With DFT-r2SCAN, we obtain for orthorhombic CrMoB₂ [Amm2, orthorhombic] an E_f of -0.4 eV per atom.